Within PET-MAD-S 1.6 (machine-learned potential), monoclinic Sb2SO6 (C2/c) ((010) biaxial strain, ε∥ = -2.25%, ε⊥ = 0) is found to have an E_strain of 3.599 meV atom⁻¹ and a half-trace of the in-plane stress tensor (compression negative) of -1.972 GPa. Bi3SbSe2Te4 (R3m) (-1.5% uniaxial strain along [1-100]) was studied in r²SCAN+D3(BJ), where its E_strain equals 1.280 meV atom⁻¹ and its longitudinal stress in uniaxial tension (+) or compression (−) equals -0.840 GPa. Within DFT-LDA, cubic barium disilicide (+1% (111) biaxial strain) is found to have an E_strain of 2.075 meV atom⁻¹ and a half-trace of the in-plane stress tensor (compression negative) of 1.353 GPa. Within vdW-DF3-opt2, trigonal InAl2NAs2 (P3m1) (-1.5% (0001) biaxial strain) is found to have an E_strain of 5.112 meV atom⁻¹ and a half-trace of the in-plane stress tensor (compression negative) of -2.637 GPa. GeSiO4 (Cmmm) (+2% biaxial strain in the (001) plane, other dimensions held) was studied in GAM, where its E_strain equals 7.516 meV atom⁻¹ and its half-trace of the in-plane stress tensor (compression negative) equals 7.066 GPa. BaHfP2O8 (P-3m1) (-1.5% biaxial strain in the (0001) plane) was studied in MACE-MPA-0 (machine-learned potential), where its E_strain equals 4.654 meV atom⁻¹ and its half-trace of the in-plane stress tensor (compression negative) equals -3.223 GPa. Within optPBE-vdW, cubic magnesium oxide (Fm-3m) (uniaxial [001] strain of -2%) is found to have an E_strain of 3.263 meV atom⁻¹ and a longitudinal stress in uniaxial tension (+) or compression (−) of -5.457 GPa. orthorhombic In4AsSb3 (Pmm2) (+2% (001) biaxial strain) was studied in DFT (PBEsol), where its E_strain equals 4.389 meV atom⁻¹ and its half-trace of the in-plane stress tensor (compression negative) equals 1.070 GPa. Within r2SCAN meta-GGA, rhombohedral Mg2SSe (R-3m) (+1% (0001) biaxial strain) is found to have an E_strain of 1.840 meV atom⁻¹ and a half-trace of the in-plane stress tensor (compression negative) of 1.584 GPa. tetragonal Ag4Cl3Br (I-42m) (uniaxial [001] strain of +1.5%) was studied in DFT (PBEsol), where its E_strain equals 0.073 meV atom⁻¹ and its longitudinal stress in uniaxial tension (+) or compression (−) equals 0.060 GPa. Rb2CaCl2I2 (I4/mmm) (+1% biaxial strain in the (001) plane) was studied in PET-MAD-S 1.6 (machine-learned potential), where its E_strain equals 1.135 meV atom⁻¹ and its half-trace of the in-plane stress tensor (compression negative) equals 0.460 GPa. cubic copper (Fm-3m) (+5.4% shear deformation between [001] and [110]) was studied in HSE06 hybrid DFT (remark: doubtful), where its E_strain equals 4.706 meV atom⁻¹. Within PET-OMat-S (machine-learned potential), cubic TiMnCoSn (F-43m) ((001) biaxial strain, ε∥ = +3%, ε⊥ = 0) is found to have an E_strain of 27.58 meV atom⁻¹ and a half-trace of the in-plane stress tensor (compression negative) of 9.771 GPa. Within DFT-LDA, trigonal Sn2GeSe3 (P3m1) ((11-20) biaxial strain, ε∥ = +1.6%, ε⊥ = 0) is found to have an E_strain of 4.262 meV atom⁻¹ and a half-trace of the in-plane stress tensor (compression negative) of 1.681 GPa. Within mBEEF, BaZrF6 (Cmme) (-1.5% biaxial strain in the (001) plane) is found to have an E_strain of 2.562 meV atom⁻¹ and a half-trace of the in-plane stress tensor (compression negative) of -1.604 GPa. trigonal InAl2P2As (P3m1) (+1.5% (10-10) biaxial strain) was studied in DFT (PBEsol), where its E_strain equals 4.464 meV atom⁻¹ and its half-trace of the in-plane stress tensor (compression negative) equals 2.079 GPa. tetragonal BaYSe2F (P4/mmm) (-1% (001) biaxial strain) was studied in rev-vdW-DF2, where its E_strain equals 2.612 meV atom⁻¹ and its half-trace of the in-plane stress tensor (compression negative) equals -1.566 GPa. Within CHGNet 0.3.0 (machine-learned potential), arsenopyrite-type iridium pernitride (-1.2% (010) biaxial strain) (remark: doubtful) is found to have an E_strain of 3.415 meV atom⁻¹ and a half-trace of the in-plane stress tensor (compression negative) of -5.443 GPa. Within PET-OMat-S (machine-learned potential), monoclinic Sc2GaAlN4 (P2/m) (uniaxial [100] strain of +1%) is found to have an E_strain of 0.886 meV atom⁻¹ and a longitudinal stress in uniaxial tension (+) or compression (−) of 2.713 GPa. rhombohedral Cs2RbMg3H9 (R-3m) (uniaxial [11-20] strain of -3%) was studied in r²SCAN+SOC, where its E_strain equals 2.253 meV atom⁻¹ and its longitudinal stress in uniaxial tension (+) or compression (−) equals -1.518 GPa. cubic HfAuAl (F-43m) (+1% (001) biaxial strain) was studied in DFT (PBEsol), where its E_strain equals 2.303 meV atom⁻¹ and its half-trace of the in-plane stress tensor (compression negative) equals 1.959 GPa. PbCdSnS3 (P3m1) (-1.5% biaxial strain in the (0001) plane) was studied in r2SCAN meta-GGA, where its E_strain equals 3.377 meV atom⁻¹ and its half-trace of the in-plane stress tensor (compression negative) equals -1.520 GPa. trigonal Ga4P2AsSb (P3m1) (uniaxial [1-100] strain of -1%) was studied in PET-OMat-S (machine-learned potential), where its E_strain equals 0.672 meV atom⁻¹ and its longitudinal stress in uniaxial tension (+) or compression (−) equals -0.898 GPa. Within MACE-MPA-0 (machine-learned potential), tetragonal MoCr7 (I4/mmm) (+1% (001) biaxial strain) is found to have an E_strain of 4.054 meV atom⁻¹ and a half-trace of the in-plane stress tensor (compression negative) of 5.152 GPa. Within r²SCAN+SOC, delafossite YCuO2 (R-3m) (+2% biaxial strain in the (11-20) plane, other dimensions held) is found to have an E_strain of 12.15 meV atom⁻¹ and a half-trace of the in-plane stress tensor (compression negative) of 6.083 GPa. Within vdW-DF2, cubic HfRuIrAl (F-43m) ([111] axis strained by +2%, remaining dimensions unchanged) is found to have an E_strain of 5.678 meV atom⁻¹ and a longitudinal stress in uniaxial tension (+) or compression (−) of 5.576 GPa. Within PET-OMat-S (machine-learned potential), tetragonal GaAl4N2P3 (I-4m2) (-1.2% (001) biaxial strain) is found to have an E_strain of 2.065 meV atom⁻¹ and a half-trace of the in-plane stress tensor (compression negative) of -1.765 GPa. trigonal In2NP (P3m1) (-1.5% (0001) biaxial strain) was studied in SevenNet-0+D3(BJ) (machine-learned potential), where its E_strain equals 3.577 meV atom⁻¹ and its half-trace of the in-plane stress tensor (compression negative) equals -1.916 GPa. Within PET-OMAD-S (machine-learned potential), tetragonal Si3GeSn2 (I-4m2) ((001) biaxial strain, ε∥ = +3%, ε⊥ = 0) is found to have an E_strain of 18.39 meV atom⁻¹ and a half-trace of the in-plane stress tensor (compression negative) of 3.690 GPa. HgTe (P42/mnm) (+1.5% biaxial strain in the (001) plane) was studied in r²SCAN+rVV10, where its E_strain equals 2.423 meV atom⁻¹ and its half-trace of the in-plane stress tensor (compression negative) equals 0.710 GPa. Within vdW-DF2, trigonal Al3NPAs (P3m1) (uniaxial [1-100] strain of +2%) is found to have an E_strain of -2.238 meV atom⁻¹ and a longitudinal stress in uniaxial tension (+) or compression (−) of -3.321 GPa. Within PET-OMAD-S (machine-learned potential), tetragonal Sc3InN4 (I4/mmm) (uniaxial [001] strain of +2%) is found to have an E_strain of 3.693 meV atom⁻¹ and a longitudinal stress in uniaxial tension (+) or compression (−) of 5.083 GPa.